DFT results

[DD-r2SCANH with spin-orbit coupling] Ta2SbO6F (space group Imma): calculated Eg = 3.76 eV
[r2SCAN meta-GGA] PtGe2 (space group Pnnm), (110) surface plane: workfunction = 4.44 eV